formula  symmetry  method  net magnetization [μ_B/atom]
SrZnFe(PO4)2  P-1  r²SCAN+U  0.0